DFT results

- InGa2AlSb4 (space group I-4), +3% uniaxial strain along [110], other dimensions held: DFT (r2SCAN) elastic strain energy 7.912 meV/atom, applied uniaxial stress (σ > 0 for tension) 2.692 GPa
- Ge13C (space group I-4m2), +2% biaxial strain in the (001) plane, other dimensions held: HISS elastic strain energy 10.34 meV/atom, avg. in-plane stress (+ = tension) 3.826 GPa
- InGa2Al3As6 (space group P3m1), +4.5% biaxial strain in the (0001) plane: PET-OMAD-S+D3(BJ) (machine-learned potential) elastic strain energy 39.42 meV/atom, avg. in-plane stress (+ = tension) 5.666 GPa
- ZnIn2TiO6 (space group R3), -1.5% uniaxial strain along [0001]: DFT (PBEsol) elastic strain energy 1.199 meV/atom, applied uniaxial stress (σ > 0 for tension) -2.242 GPa